Simulation summary

formula; system; theory; remark; initial-state O 1s core-level shift (CLS) from the mean O binding energy in the defect-free film [eV]; change in the atom's initial-state O 1s binding energy on introducing the defect [eV]
amorphous InGaZnO4 cooled from the melt at 3 K/ps; "O atom (bonded to 1 In, 2 Ga and 1 Zn; 2.49 Å from the defect) at an O vacancy (charge +2; the missing O was bonded to 3 In and 1 Zn; nearest metals In at 2.2 Å, In at 2.3 Å, In at 2.6 Å, Zn at 2.7 Å and Ga at 3.1 Å)"; r2SCAN meta-GGA; "not checked against measurements; a learned potential made the glass; without the cell's charged background, about 0.2 eV higher per unit of positive charge; with the core hole its sign may differ"; 0.81; 0.76